Compound; Space group; Case; Functional; Remark; Result
CuCa2Ge2; C2/m; (010)-oriented surface, film thickness 8.6 Å; HSE06; -; computed bandgap energy 0.00 eV
InSn2SbTe5; P21; two-dimensional crystal, 2-layer stack; rev-vdW-DF2; doubtful: differences from other cells or methods may come from unequal k-meshes, smearings or other settings; harmonic mean of the directional hole effective masses 0.225 m₀
Ga2Ni2RuFeMn2; P-4m2; -; LDA; -; magnetic moment 0.98 Bohr magnetons per atom
BiMoTi4; C2/m; (010)-oriented surface, film thickness 5.1 Å; MACE-MPA-0 (machine-learned potential); -; specific surface energy 1.67 J/m^2
Pb6STe4Se; Cm; -; HSE06; doubtful: the cells may differ in a second way, such as a distortion that only some of them made, so their differences needn't come from the stated change; "mass density 7.979 g/cm3; average nearest-neighbor distance 3.081 Å; unit-cell parameter c 7.822 Å"
ZnLa3O6; Cmc21; neutral V_La (site 1 of 2), vs. pure elements, 40 atoms/cell; r²SCAN; doubtful: a reported test of magnetic order or of stability may not show what is said of it; ΔE_f 13.65 eV
Nb6AlGa; Pm-3; neutral Nb vacancy, 32-atom cell; r²SCAN; -; electronic density of states near the Fermi level (within about 0.4 eV) 1.057 states/eV per atom
BiSAt; P21/m; neutral V_S, 24-atom simulation cell; r2SCAN+D3(BJ); -; "average nearest-neighbor outward relaxation at the defect site -0.144 Å; largest displacement of a host atom 0.353 Å"
V2Pt3; I4/mmm; (110) surface, 3.8 Å film; MEAM (force field); -; specific surface energy 2.60 J/m^2
ordered WS1.5Te0.5; P2/m; two-dimensional crystal, 1-layer slab; LDA; doubtful: it includes the strain energy of another functional's geometry; ΔH_f -0.75 eV per atom
Ga4PAs3; P-4m2; Te substituting for P, 1 in 4; PBEsol; doubtful; substitution energy E_sub 1.07 eV
VTi2O6; Pnnm; (100)-oriented surface, film thickness 4.7 Å; HSE12s; -; magnetic moment 0.11 Bohr magnetons per atom